When fluorinated monoclinic-phase ZrO2(-111) in a rearranged configuration with surface fluorine, at an adsorbed HF loading of 1.5/nm² (A = 1.33 nm² per surface cell) is calculated with r2SCAN+rVV10 (remark: from a provisional projection), the mean F-Zr ICOHP for added F bonded to 2 Zr is -3.57 eV and the ICOBI-derived mean bond order of F–Zr bonds formed by added F having 2 Zr in the first coordination shell is 0.40.